Computed values

* ZnAl2S4(111)/HfS2(0001): r2SCAN+rVV10 with HSE06 band edges valence offset (film less substrate) 0.936 eV, conduction offset (film less substrate) 2.50 eV
* HfTaSe4 in C2/m: r2SCAN+rVV10 theoretical band gap 0.00 eV
* P-3m1 La2O3(0001) on P63/mmc InSe(0001): r2SCAN+rVV10 work of separation 0.420 J/m², shortest distance across 3.36 Å, interface dipole 0.0550 eV
* SrHCl(001) grown on Ge(110), coincidence cell 3: r2SCAN+rVV10 work of separation 0.186 J/m², shortest distance across 3.19 Å, interface dipole -0.0808 eV
* AlO2H(100) grown on hexagonal Si3N4(11-20): r2SCAN+rVV10 work of separation 2.06 J/m², shortest distance across 1.03 Å, interface dipole -2.94 eV
* ThTe(110) grown on cubic TaN(100): r2SCAN+rVV10 work of separation 1.84 J/m², shortest distance across 2.43 Å, contact potential -0.467 eV
* Au(110) grown on Li2AgSb(110), coincidence cell 3: r2SCAN+rVV10 (remark: this method failed a lab check: work of separation) work of separation 1.75 J/m²
* SrGeTeO6(11-22) grown on Mg2Ge(111): r2SCAN+rVV10 work of separation 1.82 J/m², shortest distance across 1.92 Å, interface dipole 1.59 eV
* NaN3(01-12)/Si(100): r2SCAN+rVV10 with HSE06 band edges valence offset (film less substrate) -3.07 eV, conduction offset (film less substrate) 1.05 eV
* Zn2PN3(100) covered by PdCoO2(0001): r2SCAN+rVV10 with HSE06 band edges (remark: this method failed a lab check: a barrier's change between two metals on one substrate) electron barrier 2.27 eV, hole barrier 1.94 eV
* LaYO3(100) grown on BaCu2O2(001), coincidence cell 2: r2SCAN+rVV10 work of separation 1.15 J/m², shortest distance across 1.86 Å, interface dipole 0.768 eV
* RuAl(110) grown on Zr3GeO8(001): r2SCAN+rVV10 (remark: this method failed a lab check: work of separation) work of separation 1.86 J/m²